Calculations on rhombohedral Hf₂CN (#166) (+0.5% (0001) biaxial strain) with MACE-MPA-0 (machine-learned potential) yield a mean atomic volume of 12.2 Å^3/atom.